Simulation summary

Formula  System  Functional  Remark  Mean effective coordination number of La  Mean bond length of La [Å]  Mean Bader charge of La [e]  Shortest distance from La to H [Å]  Mean change in the bond vectors far from the dopants [Å]
free-standing (010) slab of polar orthorhombic (Pca21) HfO2 with 6 cation layers  polar axis c, 2×1 cell, bare, doped with 1 La for Hf and 1 interstitial H per 53 Å² cell, dopants in the outermost cation layer at the face with the higher vacuum level before doping  r2SCAN+rVV10  not checked against measurements  4.7  2.371  2.18  3.25  0.01